the HfRuIrGa (111) surface in F-43m, No. 216 (top layer Ru, then Hf) was studied in r2SCAN meta-GGA, where its E_vac − EF equals 4.11 eV.
Within HSE06 hybrid DFT, the (20-1) surface of Si2SeS3 in Cm (ending in S over S and 2 Si, from the bulk band edges) is found to have an electron affinity of 3.29 eV.
the CrPS4 (001) surface in C2/m, No. 12 (top layer 2 S, then S, from the bulk band edges) was studied in HSE06 hybrid DFT, where its electron affinity equals 4.46 eV.
Within r2SCAN+U+rVV10, the (10-10) surface of RbNiBr3 in P63/mmc (ending in RbBr over 2 Br) is found to have a shift of the outer Br atoms toward the vacuum, relative to the slab midplane of 0.00 Å and a shift of the outer Rb atoms toward the vacuum, relative to the slab midplane of -0.35 Å.
Within r2SCAN meta-GGA, the MgZrNi2Bi2 (001) surface in I-42d, No. 122 (top layer 2 Ni, then MgZrBi2, from the bulk band edges) is found to have an electron affinity of 3.40 eV.
the Na4CdP2 (0001) surface in R-3m, No. 166 (top layer Na, then P) was studied in r2SCAN+rVV10, where its computed band gap energy at the crystal face equals 1.15 eV.
A neutral titanium vacancy in TiMn2Pt in P4/mmm, No. 123 (Ti-rich chemical potentials) was studied in r2SCAN meta-GGA, where its unrelaxed formation energy E_f equals 2.39 eV and its ΔM_tot equals 3.6 μB.
Within r2SCAN meta-GGA, the Sc2ZrCu (100) surface in P4/mmm, No. 123 (top layer half a plane of Sc, then ZrCu) is found to have an E_vac − EF of 3.57 eV.
Within r2SCAN meta-GGA, a neutral Zn vacancy in Zn5Se4S in R3m (site 3a at 0 0 0.2, Zn-rich) is found to have an E_form of 3.63 eV.
Within r2SCAN with HSE06 band edges, lithium replacing beryllium in BeCN2 in I-4m2, No. 119 (reservoirs: phases into which the host would decompose) (remark: further charges may be stable) is found to have a formation energy ΔEf with the Fermi level at the center of the bandgap of 0.11 eV.
Within r2SCAN with HSE06 band edges, N on Te's site in skutterudite Co2Ge3Te3 in R-3 (site 18f at 0.05 0.6 0.6) (remark: further charges may be stable) is found to have a no. of unpaired electrons for defect charge +3 of 0.00, a no. of unpaired electrons for defect charge 0 of 1 and a no. of unpaired electrons for defect charge -1 of 0.00.
Within r2SCAN with HSE06 band edges, N on O's site in TiSiO4 in F-43m (in the growth that favours it most) is found to have a formation energy ΔEf with the Fermi level at the center of the bandgap of 2.67 eV.
Within r2SCAN+rVV10, CrS2 in R-3m is found to have a net magnetic moment of the monolayer of 2.1 μB per formula unit, an out-of-plane distance between a layer's outermost nuclei of 2.76 Å, a relaxation strain of the exfoliated layer of -6.3 %, a repeat distance per layer in the bulk of 5.07 Å and a closest atomic contact between neighboring layers of 2.63 Å.
Within r2SCAN meta-GGA, a neutral aluminum vacancy in Al6Ge5 in R-3c, No. 167 (Al-rich chemical potentials) is found to have an unrelaxed formation energy E_f of 2.10 eV.
An oxygen vacancy in 3R-AgScO2 was studied in r2SCAN with HSE06 band edges (remark: further charges may be stable), where its (2+/+) thermodynamic transition level above the valence band edge equals 1.05 eV, its (2+/+) thermodynamic transition level below the conduction band edge equals 2.46 eV, its (+/0) thermodynamic transition level above the valence band edge equals 1.68 eV and its (+/0) thermodynamic transition level below the conduction band edge equals 1.84 eV.
Within r2SCAN+rVV10, GaVSe3 in P21/m is found to have a magnetic moment per atom of 0.00 μB per atom.